First-principles data

Compound  Space group  System  Method  Result
CdZnTe2  R3m  -  HSE06  calculated smallest direct gap 1.628 eV
ZrAuCu$_4$  #216  -  PBEsol  DOS within ~0.2 eV of E$_F$ 0.560 states/eV per atom; orientationally averaged unscreened plasma frequency 4.122 eV; directionally averaged resistivity–mean free path product 10.83 10⁻¹⁶ Ω m²
Ba$_2$Au$_4$ZnGaIn$_2$  #21  +2% isotropic strain within the (001) plane  PBEsol  mean atomic volume 24.1 Å^3/atom
TiIr$_2$Al  #139  -  PBEsol  DOS within ~0.2 eV of E$_F$ 0.245 states/eV per atom; ⟨v$_F$⟩ 6.979 10⁵ m/s; shear modulus (VRH average) 127.5 GPa; VRH-averaged elastic modulus E 327.1 GPa; elastic stiffness constant C$_{11}$ 390.1 GPa; elastic stiffness constant C$_{12}$ 195.6 GPa